{"compound": "Ge–O bond cleavage in Ge(OH)F2-OGe(OH)3 (a cluster model of GeO2) by F⁻ in aqueous solution", "system": "with 3 extra explicit water molecules and 1 M etchant, via an associative route", "method": "ωB97M-V/SMD//B3LYP-D4", "remark": "this method missed its lab check", "gas-phase electronic contribution to ΔG‡ at 25 °C [kJ/mol]": 55.0, "solvation part of ΔG_act (continuum model, T = 25 °C) [kJ/mol]": -17.1, "ΔZPVE term in ΔG‡ (25 °C) [kJ/mol]": -12.1, "thermal enthalpy term in the activation free energy at 25 °C [kJ/mol]": -3.0, "−TΔS‡ at 25 °C [kJ/mol]": 4.6}
{"compound": "hydrolysis of the Ge–Si bond in the SiGe cluster model GeH(SiH3)F-SiH3 by H2O in aqueous solution", "system": "extra explicit H2O: 3, medium: pure water, mechanism: associative", "method": "ωB97M-V/SMD//B3LYP-D4", "remark": "this method missed its lab check; ωB97M-V's barriers for Ge and SiGe are far above those from measured etch rates", "gas-phase electronic contribution to ΔG‡ at 25 °C [kJ/mol]": 167.5, "solvation part of ΔG_act (continuum model, T = 25 °C) [kJ/mol]": -37.9, "ΔZPVE term in ΔG‡ (25 °C) [kJ/mol]": -9.2, "thermal enthalpy term in the activation free energy at 25 °C [kJ/mol]": -0.4, "−TΔS‡ at 25 °C [kJ/mol]": 43.6}
{"compound": "the aqueous cleavage of the Si-O bond of SiF3-OSi(OH)3 (a cluster model of SiO2) by two HF", "system": "3 further explicit waters, etchant at 1 mol/L, its parts already together, associative path", "method": "ωB97M-V/SMD//B3LYP-D4", "remark": "this method missed its lab check", "gas-phase electronic contribution to ΔG‡ at 25 °C [kJ/mol]": -18.7, "solvation part of ΔG_act (continuum model, T = 25 °C) [kJ/mol]": -17.1, "ΔZPVE term in ΔG‡ (25 °C) [kJ/mol]": 12.9, "thermal enthalpy term in the activation free energy at 25 °C [kJ/mol]": -5.1, "−TΔS‡ at 25 °C [kJ/mol]": 67.1}
{"compound": "breaking of the Si–Cl bond in Si(OH)3-Cl by aqueous HF2⁻", "system": "with 3 extra explicit water molecules and 1 M etchant, via an associative route", "method": "ωB97M-V/SMD//B3LYP-D4", "remark": "this method missed its lab check", "gas-phase electronic contribution to ΔG‡ at 25 °C [kJ/mol]": -92.5, "solvation part of ΔG_act (continuum model, T = 25 °C) [kJ/mol]": 52.1, "ΔZPVE term in ΔG‡ (25 °C) [kJ/mol]": 11.6, "thermal enthalpy term in the activation free energy at 25 °C [kJ/mol]": -1.2, "−TΔS‡ at 25 °C [kJ/mol]": 55.5}